{"compound": "Ba₂Pt₃AuGe₄", "space_group": "P-4m2", "method": "r²SCAN", "field gradient Vzz (Ba) [×10²¹ V/m²]": 1.31, "field gradient's asymmetry (Ba)": 0.58, "quadrupole coupling size (Ba) [MHz]": 7.48, "highest NQR line (Ba) [MHz]": 3.94}
{"compound": "Fr₂PdP₂", "space_group": "Cmcm", "method": "r²SCAN+rVV10", "electron mass (along a) [m_e]": 0.57, "electron mass (along c) [m_e]": 0.72, "electron mass (along b) [m_e]": 0.83}
{"compound": "Y₃InTe₆", "space_group": "Cmc2₁", "method": "r²SCAN+rVV10", "shear modulus [GPa]": 21.8, "Young's modulus [GPa]": 56.1, "Poisson ratio": 0.29, "density [g/cm³]": 5.78, "hydrostatic bulk modulus [GPa]": 44.3, "universal anisotropy index": 0.43}
{"compound": "Rb₂NbI₂Cl₄", "space_group": "Fmmm", "method": "r²SCAN+rVV10 shifted to the HSE06 gap", "refractive index at 589 nm (along a)": 2.05, "refractive index at 589 nm (along b)": 1.92, "refractive index at 589 nm (along c)": 2.12}